{"formula": "amorphous InGaZnO4", "case": "O atom (bonded to 2 In and 1 Ga; 3.39 Å from the defect) at an O vacancy (charge 0; the missing O was bonded to 3 In and 1 Zn; nearest metals Zn at 1.6 Å, In at 1.6 Å, In at 2.3 Å, In at 2.5 Å and Ga at 3.6 Å)", "xc": "r2SCAN", "remark": "such values missed their lab check; a learned potential made the glass", "¹⁷O quadrupole coupling constant (C_Q) [MHz]": 5.20, "EFG asymmetry parameter η": 0.06}